r²SCAN run on NbVO5 (P1, #1), neutral interstitial vanadium, 28-atom host supercell finished: total magnetization of the cell = 5 μ_B, max. atomic spin moment m_s = 1.314 μ_B
RPBE run on Ga4PAs3 (I-42m), neutral P vacancy, 32-atom cell (remark: doubtful) finished: total magnetization of the cell = 0.000 μ_B, max. atomic spin moment m_s = 0.000 μ_B
HSE06@PBE run on LaYNb2O8 (C2, #5), substitutional P impurity at the O site (site 2 of 4), 12.5% P doping finished: total magnetization of the cell = 1 μ_B, max. atomic spin moment m_s = 0.234 μ_B
GGA-PBE run on YSc3InN5 (Cm, #8), neutral Sc vacancy (site 3 of 3), 30-atom host supercell (remark: doubtful) finished: total magnetization of the cell = 0.230 μ_B, max. atomic spin moment m_s = 0.038 μ_B
DFT-LDA run on ferroelectric orthorhombic zirconium dioxide, neutral Zr vacancy, 24-atom host supercell finished: total magnetization of the cell = 4 μ_B, max. atomic spin moment m_s = 0.874 μ_B
GGA-PBEsol run on MgCd2ZnO4 (Pm, #6), neutral Cd vacancy (site 2 of 2), 32-atom host supercell finished: total magnetization of the cell = 2 μ_B, max. atomic spin moment m_s = 0.260 μ_B
DFT-LDA run on ZrSnSe4 (P-3m1, #164), neutral Se vacancy (site 2 of 4), 36-atom host supercell (remark: doubtful) finished: total magnetization of the cell = 0.167 μ_B, max. atomic spin moment m_s = 0.046 μ_B
GGA-PBE run on SiC3 (R3m, #160), substitutional N impurity at the C site (next to 3 C and 1 Si), biaxial ε_∥ = -0.75% in (0001) ({111} in cubic indices), 1/21 substitution finished: total magnetization of the cell = 1 μ_B, max. atomic spin moment m_s = 0.637 μ_B
GGA-PBE run on ordered Ga0.8Al0.2As (Imm2, #44), neutral As vacancy (next to 2 Al and 2 Ga), 30-atom host supercell (remark: doubtful) finished: total magnetization of the cell = 0.338 μ_B, max. atomic spin moment m_s = 0.088 μ_B
GGA-PBE run on Mg2ZnO3 (Immm, #71), neutral Zn vacancy, +1.5% biaxial strain in the (001) plane (cubic {110}), 30-atom supercell finished: total magnetization of the cell = 1.99 μ_B, max. atomic spin moment m_s = 0.159 μ_B
GGA-PBEsol run on InGaO3 (R-3, #148), substitutional N impurity at the O site, site fraction 1/24 finished: total magnetization of the cell = 1 μ_B, max. atomic spin moment m_s = 0.841 μ_B
GGA-PBE run on Al3NPAs (P3m1, #156), substitutional Ge impurity at the As site (site 2 of 2), site fraction 1/8 (remark: doubtful: the moment doesn't fit the electron count, so bands are partly filled on this k-mesh) finished: total magnetization of the cell = 0.556 μ_B, max. atomic spin moment m_s = 0.136 μ_B
RPBE run on Hf3TiO8 (Fmm2), La substituting for Hf (4-fold site), 1 in 6 finished: total magnetization of the cell = 0.999 μ_B, max. atomic spin moment m_s = 0.140 μ_B
GGA-PBEsol run on Cd5BeS3Se3 (P3m1, #156), substitutional P impurity at the S site (site 1 of 3), site fraction 1/12 (remark: doubtful: the moment doesn't fit the electron count, so bands are partly filled on this k-mesh) finished: total magnetization of the cell = 0.556 μ_B, max. atomic spin moment m_s = 0.122 μ_B
DFT-LDA run on HfSSe (P3m1, #156), substitutional Ta impurity at the Hf site, site fraction 1/9 (remark: doubtful) finished: total magnetization of the cell = 0.000 μ_B, max. atomic spin moment m_s = 0.000 μ_B
GGA-PBEsol run on GaY2N3 (P3m1, #156), neutral Y vacancy (site 2 of 2), 24-atom host supercell finished: total magnetization of the cell = 3 μ_B, max. atomic spin moment m_s = 0.456 μ_B
WC run on Ba2ScTaO6 (Amm2, #38), substitutional Cl impurity at the O site (next to 2 Ta), site fraction 1/18 (remark: doubtful) finished: total magnetization of the cell = 0.111 μ_B, max. atomic spin moment m_s = 0.027 μ_B
HSE run on Cs2PtC2 (P-3m1, #164), substitutional Au impurity at the Pt site, site fraction 1/6 (remark: doubtful) finished: total magnetization of the cell = 0.998 μ_B
GGA-PBEsol run on zinc sulphide (R3m, #160), substitutional Ag impurity at the Zn site (site 3 of 4), site fraction 1/16 (remark: doubtful: the moment doesn't fit the electron count, so bands are partly filled on this k-mesh) finished: total magnetization of the cell = 0.556 μ_B, max. atomic spin moment m_s = 0.102 μ_B
GGA-PBE run on WMoS3Se (P3m1, #156), substitutional Sb impurity at the Mo site, site fraction 1/4 (remark: doubtful) finished: total magnetization of the cell = 0.999 μ_B
r²SCAN run on ordered SnS0.5Se1.5 (P-3m1, #164), substitutional Nb impurity at the Sn site (next to 6 Se), 25% Nb doping (remark: doubtful: the moment doesn't fit the electron count, so bands are partly filled on this k-mesh) finished: total magnetization of the cell = 0.657 μ_B, max. atomic spin moment m_s = 0.519 μ_B
r²SCAN run on ScCu2InO4 (P-3m1, #164), substitutional Zn impurity at the In site, -1% biaxial strain in the (0001) plane, 1/4 doping finished: total magnetization of the cell = 1 μ_B, max. atomic spin moment m_s = 0.119 μ_B
GGA-PBE run on theta-Al2O3 (C2/m), neutral Al vacancy (6-fold site), 30-atom cell finished: total magnetization of the cell = 3 μ_B, max. atomic spin moment m_s = 0.418 μ_B
GGA-PBE run on rubidium hexafluorobismuthate (R-3, #148), neutral interstitial F, 24-atom simulation cell, +2% equibiaxial strain parallel to (0001) finished: total magnetization of the cell = 1 μ_B, max. atomic spin moment m_s = 0.476 μ_B